Simulation summary

An O atom (bonded to 3 Ga at 1.83 to 1.90 Å) in amorphous gallium zinc oxide with an atomic Ga:Zn ratio of 1:5 (defect-free, quenched sample 5) was studied in r2SCAN with semicore states (remark: such values missed their lab check; a learned potential made the glass), where its C_Q(¹⁷O) equals 5.64 MHz. Within r2SCAN+rVV10, a 3-atom Bi cluster on H-terminated Ru(0001), H in fcc sites at full monolayer coverage (unreacted with the surface) (remark: this method missed its lab check) is found to have a ΔE(upright or heaped − flat-lying) of 2.51 eV. Within RPBE on r2SCAN+rVV10 geometries, (0001)-oriented wurtzite Al0.67Sc0.33N between shorted (110)-oriented molybdenum electrodes (8 cation planes thick, ordered alloy with zigzag chains of the rarer cation, bcc Mo strained to fit the film, single domain, with Mg in place of all the outermost cations at its top interface, at the top electrode) (remark: the same calculation in r2SCAN+rVV10 missed its lab check; an interface reacted; includes any change in the interface's bonding) is found to have a switching-induced shift of the electron injection barrier (P away from minus toward the electrode) of 0.55 eV. Within DD-RSH-CAM, interstitial Cr in rhombohedral BaTiO3 (R3m) (remark: a lower state may be missing; less sure for a partly filled d or f shell; this method missed its lab check) is found to have a trap level E_t − E_v (+2/0) of 4.04 eV and a trap depth E_c − E_t (+2/0) of 1.15 eV.